First-principles data

gaseous SiCl3, name: silicon trichloride by binary-encounter-Bethe (BEB) theory on Hartree-Fock orbitals with an ωB97M-V threshold (remark: not checked against measurements) → peak position of the electron-impact ionization cross section 70 eV
gaseous C6F12O, name: perfluoro(2-methyl-3-pentanone) by binary-encounter-Bethe (BEB) theory on Hartree-Fock orbitals with an ωB97M-V threshold (remark: not checked against measurements) → peak position of the electron-impact ionization cross section 126 eV